## zinc-blende CdSe (space group F$\bar{4}$3m, cubic), (110) plane strained biaxially by +2.4%
HSE12s results
computed minimum direct band gap: 1.398 eV
direction-averaged hole mass m$_h$ (harmonic mean): 0.293 m0
experimental value: unstrained CdSe (P63mc): hole mass = 0.6 m_e (density-of-states); unstrained CdSe (sphalerite, F-43m): band gap = 1.7 eV (300 K, direct)